Hf4GaC2Bi (P-6m2) / r2SCAN meta-GGA / interband ε2 (0.5 eV): 58 / interband ε2 (0.75 eV): 48 / interband ε2 (1 eV): 33 / interband ε2 (1.25 eV): 28 / interband ε2 (1.5 eV): 21 / interband ε2 (2 eV): 16
Y3Au4 (R-3) / r2SCAN meta-GGA / interband ε2 (3 eV): 6.0 / interband ε2 (5 eV): 7.4
V5B2P (I4/mcm) / r2SCAN meta-GGA / interband ε2 (3 eV): 16 / interband ε2 (5 eV): 11
Zn4AuSc5 (P4/mmm) / r2SCAN meta-GGA / interband ε2 (3 eV): 11 / interband ε2 (5 eV): 7.7
AlTiHf2 (P4/mmm) / r2SCAN meta-GGA / interband ε2 (0.5 eV): 75 / interband ε2 (0.75 eV): 62 / interband ε2 (1 eV): 52 / interband ε2 (1.25 eV): 38 / interband ε2 (1.5 eV): 30 / interband ε2 (2 eV): 26
Ba2NiSbN (P4/mmm) / r2SCAN+rVV10 / interband ε2 (3 eV): 9.7 / interband ε2 (5 eV): 5.8
TlMgAcH (P4/nmm) / r2SCAN meta-GGA / interband ε2 (0.5 eV): 30 / interband ε2 (0.75 eV): 23 / interband ε2 (1 eV): 18 / interband ε2 (1.25 eV): 8.5 / interband ε2 (1.5 eV): 15 / interband ε2 (2 eV): 19
RbNaPdSb2 (Cmcm) / r2SCAN+rVV10 / interband ε2 (0.5 eV): 1.9 / interband ε2 (0.75 eV): 16 / interband ε2 (1 eV): 14 / interband ε2 (1.25 eV): 20 / interband ε2 (1.5 eV): 16 / interband ε2 (2 eV): 19